DFT results

At the r2SCAN+rVV10 level, KAuC2 [P42/mmc] shows a calculated smallest direct gap of 2.109 eV.